Formula, Symmetry, System, Theory, Remark, E_vac − E_CBM [eV], experimental value
β-PbO, Pbcm, "sheet, 2 layers", r2SCAN+D3(BJ), -, 2.1, -
HfSSe, #156, "freestanding sheet, 2-layer-thick film", PBE0@PBE, "doubtful: the k-mesh, or the interpolation on it, may be too coarse", 4.4, -
P-AuBr, -, "freestanding sheet, 3-layer-thick film", HSE06@PBE, -, 3.2, -
ordered In₀.₂₅Ga₀.₇₅As₀.₂₅P₀.₂₅Sb₀.₅, #8, "(0 1 0) slab, 8.4 Å thick", DFT (PBEsol), -, 4.0, -
Bi₃SbTe₆, #6, "freestanding sheet, 1 ML", r2SCAN+D3(BJ), -, 4.3, -
Si₂CGe, #156, "(112̄0) slab, 3.5 Å thick", DFT (PBE), -, 4.4, -
Sb₂SeTe₂, #6, "freestanding sheet, 2-layer-thick film", PBE+D3(BJ), doubtful, 4.6, -
WMoSe4, Pmmn, "sheet, 3 layers", DFT (PBE), -, 3.9, -
Bi₂O₂Te, -, "(101) thin film, film thickness ~8 Å, plane indexed on the ordered lattice, Sb replacing the outermost Bi atoms", r2SCAN+D3(BJ), -, 3.7, -
GeSb₂Se₂Te₂, #160, "freestanding sheet, 2-layer-thick film", rev-vdW-DF2, doubtful, 4.9, -
ordered InSe₀.₇₅S₀.₂₅, #8, "freestanding sheet, 2-layer-thick film", TPSS, doubtful, 4.4, -
ordered Mg₀.₂₅Zn₀.₇₅O, #160, "(112̄0) slab, 8.1 Å thick", HSEsol, -, 3.6, -
β-GaSe, -, "freestanding sheet, 1 ML", PBE+D3(BJ), -, 3.8, GaSe (phase not stated): electron affinity 3.35 eV
pyrite FeS₂, -, "(0 0 1) slab, 8.0 Å thick", PW91, doubtful, 4.4, -
AlP, -, "(110) thin film, ca. 10 Å thick", HSE06 hybrid DFT, -, 4.5, -
Ge₃H, -, "freestanding sheet, fluorine replacing the outermost hydrogen", MS2, -, 6.7, -